Simulation summary

α-cristobalite SiO2(101) slab with single (Q3) silanols at a coverage of 4.9 nm⁻², surface O atom (bonded to H and Si, and to Sc of the adsorbate; level with the adsorbate-free surface's top heavy atom) beside the adsorbed product of the step O-Sc(C5H5)2* + O3 → O-Sc(C5H5)(C5H5O3)* (earlier: ScCp3 binds at O-H and loses Cp as CpH), at a coverage of 0.61/nm²
functional: r2SCAN+rVV10
remark: the product may have lower forms
bond length O-H: 0.97 Å
bond length O-Si: 1.68 Å
bond length O-Sc (to the adsorbate): 2.23 Å

gas-phase dissociation Ta(NMe2)3⁺ → Ta(NMe2)2 + NMe2⁺ (rearranged)
functional: ωB97M-V//ωB97X-D3(BJ)
remark: not checked against measurements
dissociation energy at 0 K: 4.44 eV

alpha-quartz GeO2 (space group P3121), Ni on Ge's site
functional: r2SCAN with HSE06 band edges
remark: less sure for a partly filled d or f shell; the host's gap may be too narrow; this method missed its lab check
transition level above valence band (0/-1): 2.63 eV
transition level below conduction band (0/-1): 2.86 eV
transition level above valence band (-1/-2): 5.04 eV
transition level below conduction band (-1/-2): 0.45 eV

SF4 adsorbate on a bare m-HfO2(-111) slab, coverage 0.76 per nm², reacted: split into SF3 (on Hf and O) and F (on Hf), 1 S-F bond opened
functional: r2SCAN+rVV10
remark: not checked against measurements; other products may be lower
reactive adsorption energy from the gas (negative if exothermic): -3.08 eV

cubic diamond (C), Zn on a lattice site (ZnC), M_tot = 1 μ_B at q = -1, M_tot = 0 μ_B at q = -2
functional: HSE06
transition level above valence band (-1/-2): 3.00 eV
transition level below conduction band (-1/-2): 2.29 eV

Ti diffusion along the Σ5 (210)[001] symmetric tilt grain boundary in bcc W
functional: r2SCAN
remark: this method missed its lab check
segregation energy from its most stable site in bulk W (negative if bound): -0.09 eV

TiSi2 (space group Cmcm), Sc migration by the vacancy mechanism, on Ti's site, paired with a vacancy of Ti, axes a < c < b
functional: r2SCAN
Bader charge of Sc (at the transition state): 1.35 e
magnetic moment of Sc (at the transition state): 0 μB
relaxation volume (at the transition state): 11.1 Å³
shortest Sc-Si distance (at the transition state): 2.60 Å
shortest Sc-Ti distance (at the transition state): 3.07 Å

amorphous Ga-Zn mixed oxide with a molar Ga-to-Zn ratio of 1:2, O atom (bonded to 2 Ga and 2 Zn; 3.90 Å from the defect) at an O vacancy holding two H (charge +2; as one H on metal and a hydroxyl; the missing O was bonded to 2 Ga and 1 Zn; nearest metals Ga at 1.9 Å, Ga at 1.9 Å, Ga at 2.9 Å, Zn at 3.0 Å and Zn at 3.3 Å)
functional: LAK on r2SCAN geometries
remark: such values missed their lab check; a learned potential made the glass
quadrupole coupling C_Q of ¹⁷O: 3.38 MHz

surface reaction AlFI* → AlF* + I* on aluminum-terminated D023-ZrAl3(110)
functional: optB88-vdW//rev-vdW-DF2
remark: the same calculation in rev-vdW-DF2 missed its lab check
activation barrier from the adsorbed reactant: 0.18 eV

hydroxylated (0001) surface of wurtzite ZnO with 5.6 bridging OH groups per nm², Cl atom (bonded to 2 F, and to O of the surface) of intact adsorbed ClF3, at a coverage of 0.92/nm²
functional: r2SCAN+rVV10
remark: the slab has an unscreened polarization field; partly dissociated, with a bond stretched by over 18%; at best metastable, as a reacted form is lower; a bond of the surface opens
shortest bond length Cl-F: 1.70 Å
longest bond length Cl-F: 1.88 Å
bond length Cl-O (to the surface): 1.79 Å
height above the adsorbate-free surface's top heavy atom: 1.5 Å

one adsorbed platinum atom at a step with a triangular microfacet (B type) on the (111) surface of silver
functional: r2SCAN+rVV10
remark: the adatom is metastable, as it's lower once it enters or rearranges the surface
energy at the step's foot relative to the terrace: -1.000 eV

O interstitial near the o-HfO2(100)/a-SiO2 interface, 0.1 Å into the orthorhombic HfO2 from interface 1, bonded to 4 Hf at charge +1, bonded to 3 Hf at charge -2
functional: HSE06
remark: one site in one model; its depth differs with its charge
net spin moment (charge state -1): 1 μB
length of the O atom's shortest bond, to Hf (charge state -1): 2.042 Å
intrinsic atomic orbital (IAO) charge of the O atom (charge state -1): -0.56 e
largest Hirshfeld spin of one atom, on O (charge state -1): 0.47 μB